harmonic transition-state theory on RPBE//rev-vdW-DF2 predicts that HCOOH* → HCO* + OH* on (CH3)3CN-precovered Mo(321) (3.0 (CH3)3CN/nm²) (1.67 nm² cell) (remark: the layer rearranges into a lower form than its reference; the layer has a lower arrangement that the search missed; counts from the reactant's rearranged layer; the top may be too high, as its layer is in a higher form than the reactant's; the search may have missed a lower arrangement of the layer) has a log10 of the forward rate constant in s⁻¹ (200 °C) of 9.7, a log10 of the forward rate constant in s⁻¹ (300 °C) of 10.3 and a log10 of the forward rate constant in s⁻¹ (400 °C) of 10.8.
harmonic transition-state theory on rev-vdW-DF2 predicts that CH3OH(ads) → CH3(ads) + OH(ads) on Ru(10-15) at an acac precoverage of 1.8 nm⁻² (1.69 nm² cell, acac: acetylacetonate) (remark: this method missed its lab check on clean surfaces' barriers; the barrier may be too high, as the path starts above the reactants' lowest state) has a log10 of the forward rate constant in s⁻¹ (200 °C) of -6.9, a log10 of the forward rate constant in s⁻¹ (300 °C) of -3.4, a log10 of the forward rate constant in s⁻¹ (400 °C) of -1.0, a log10 of the backward rate constant in s⁻¹ (300 °C, per site at unit coverages) of -13.6 and a log10 of the reaction probability per collision from the gas (300 °C, if the layer doesn't block it) of -7.6.
harmonic transition-state theory on RPBE//rev-vdW-DF2 gives the reaction Rh(CH2CHCHCH2)(Cp)* + H* → Rh(CH2CHCHCH2)* + CpH* on Rh(111) (remark: an adsorbate's ring lies on the surface, and has nearly left its metal; the saddle is only one stage's, and another may be higher; a lower path, on which other bonds change too, may exist; DFT didn't follow the whole path) a log10 of the forward rate constant in s⁻¹ (200 °C, per site at unit coverages) of -3.0, a log10 of the forward rate constant in s⁻¹ (300 °C, per site at unit coverages) of -0.3 and a log10 of the forward rate constant in s⁻¹ (400 °C, per site at unit coverages) of 1.6.
harmonic transition-state theory on r2SCAN+rVV10//rev-vdW-DF2 gives the reaction Ir(acac)(CO)2* + O* → Ir(acac)(CO)* + CO2* on Ir(211) precovered with 7.7 O per nm² (1.82 nm² cell, acac: acetylacetonate) (remark: the same calculation in rev-vdW-DF2 missed its lab check on clean surfaces' barriers; an adsorbed state may be short-lived; it may split as it lands; the path may rise further; only an estimate, as no saddle converged; may be too fast, as any rise to the separated fragments isn't counted) a log10 of the forward rate constant in s⁻¹ (200 °C, per site at unit coverages) of 3.4, a log10 of the forward rate constant in s⁻¹ (300 °C, per site at unit coverages) of 5.1 and a log10 of the forward rate constant in s⁻¹ (400 °C, per site at unit coverages) of 6.3.
harmonic transition-state theory on optB88-vdW//rev-vdW-DF2 gives Al(CH2CHCH2)(CH3)2(a) → Al(CH2CHCH2)(CH3)(a) + CH3(a) at the Al-terminated NiAl(100) surface (remark: the same calculation in rev-vdW-DF2 missed its lab check on barriers) a log10 of the forward rate constant in s⁻¹ (200 °C) of 8.8, a log10 of the forward rate constant in s⁻¹ (300 °C) of 9.5, a log10 of the forward rate constant in s⁻¹ (400 °C) of 9.9, a log10 of the backward rate constant in s⁻¹ (300 °C, per site at unit coverages) of 5.0 and a log10 of the reaction probability per collision from the gas (300 °C) of 0.0.
harmonic transition-state theory on RPBE//rev-vdW-DF2 gives AlCl3* → AlCl2* + Cl* over Al-terminated RuAl(100) in the presence of 2.5 acetylacetonate (acac) per nm² (1.61 nm² cell, acac: acetylacetonate) (remark: the saddle has no imaginary mode on a rigid slab; may be too fast, as any rise to the separated fragments isn't counted) a log10 of the forward rate constant in s⁻¹ (200 °C) of 9.3, a log10 of the forward rate constant in s⁻¹ (300 °C) of 9.9 and a log10 of the forward rate constant in s⁻¹ (400 °C) of 10.3.
harmonic transition-state theory on optB88-vdW//rev-vdW-DF2 gives the reaction Hf(CH3OH)(MeCp)2(NH2)* → Hf(MeCp)2(NH2)* + CH3OH* on Hf/N-terminated HfN(100) (remark: the same calculation in rev-vdW-DF2 missed its lab check on barriers) a log10 of the forward rate constant in s⁻¹ (200 °C) of 7.7, a log10 of the forward rate constant in s⁻¹ (300 °C) of 8.6, a log10 of the forward rate constant in s⁻¹ (400 °C) of 9.3 and a log10 of the backward rate constant in s⁻¹ (300 °C, per site at unit coverages) of 5.8.